* Au6AgSn in P-6m2, no. 187, neutral interstitial Ag (Ag_i), 24 atoms per supercell, pure elements as reference: GGA-PBEsol defect formation enthalpy ΔHf 2.25 eV
* Na2Ga2SSe3 in C2, no. 5, neutral Ga vacancy (V_Ga), 48 atoms per supercell, pure elements as reference: PET-OMat-S+D3(BJ) (machine-learned potential) defect formation enthalpy ΔHf 3.22 eV